DFT results

Task: estimate the r²SCAN result for a Mg-for-Zr substitution in monoclinic ZrO2 (net charge -2 e) (remark: such values missed their lab check, which had only other elements).
Answer: Zr 3d initial-state CLS (binding-energy scale, perfect-crystal reference) of one atom at a distance of 3.2 Å from the defect centre -0.50 eV, initial-state Zr 3d core-level binding-energy shift relative to the perfect crystal (single atom 3.4 Å from the defect center, lower value of the 2 inequivalent sites at that distance) -0.49 eV, initial-state ΔEB(Zr 3d) w.r.t. perfect crystal (avg. of 2 atoms at r = 3.4 Å from defect center, higher-valued of 2 site types at this r) -0.39 eV, initial-state Zr 3d core-level binding-energy shift relative to the perfect crystal (single atom 3.5 Å from the defect center, lower value of the 2 inequivalent sites at that distance) -0.50 eV, Zr 3d BE shift vs. defect-free bulk in the initial-state approximation (single atom 3.5 Å from the defect centre, higher-valued of 2 environments at this distance) -0.40 eV and Zr 3d initial-state CLS (binding-energy scale, perfect-crystal reference) of one atom at a distance of 3.6 Å from the defect centre -0.44 eV

Task: estimate the a collision-limit estimate on ωB97M-V//PBE0-D3(BJ) result for the gas-phase reaction Mo(CO)5(SMe2) → Mo(CO)4(SMe2) + CO (remark: not checked against measurements).
Answer: log10 k∞ (s⁻¹), upper bound, 200 °C 2.2, log10 k∞ (s⁻¹), upper bound, 300 °C 4.9 and log10 k∞ (s⁻¹), upper bound, 400 °C 6.9

Q: What does r2SCAN+rVV10 give for a vacant O site at the 180° domain wall lying in the (010) plane of the polar o-phase (Pca2₁) of Hf0.5Zr0.5O2 (with the tetragonal pattern reversed and the polar layers in register, which is locally Pbca, cations ordered in planes that alternate along c, at +1% biaxial strain across the polar axis, charge +2, defect at (0.25, 0.75, 0.25) of the non-polar parent's cell, 3-fold O site, one defect per 53 Å² of wall, wall moving with oxygen crossing the cation plane) (remark: not checked against measurements; uncorrected for its images' field, which can attract the wall)?
A: The domain-wall step barrier through the defect, easier direction is 0.943 eV, the Eb (wall step through the defect, harder direction) is 1.064 eV, the Ea for domain-wall motion past the defect (overall, easy direction) is 1.111 eV and the overall energy barrier for the domain wall to pass the defect, harder direction is 1.111 eV.

Task: estimate the r2SCAN+rVV10 result for the reaction Ga(acac)2* + F* + Sn(acac)2(g) → Ga(acac)3* + SnF(acac)(g) at a top Ga atom (originally bonded to 5 F) on GaF3(01-12) at its fivefold site (2.01 nm² cell) (remark: not checked against measurements; a state may be metastable).
Answer: reaction energy of the ligand's uptake 0.89 eV